Calculated properties

ordered Sn0.25Si0.25Ge0.5 (I2_12_12_1) by GFN1-xTB (tight binding) → excess enthalpy over a mechanical mixture of P-4m2 SiGe3 and P-4m2 Sn3Si -152.0 meV per atom